First-principles data

Q: What does r²SCAN molecular dynamics give for the recoil ejection of Ge from the surface of clean Ge(100)-p(2×2) buckled-dimer surface after addition of 3.1 O atoms per nm² (kick along the outward normal to the Ge atom, which has 1 Ge-Ge and 3 Ge-O bonds to the surface and is outermost, 1.28 nm² cell at 0 K) (remark: this method missed its lab check on differences between elements' cohesive energies; may be off, as the trajectory didn't conserve energy well)?
A: The minimum recoil energy for the Ge to leave as GeO is 4.21 eV.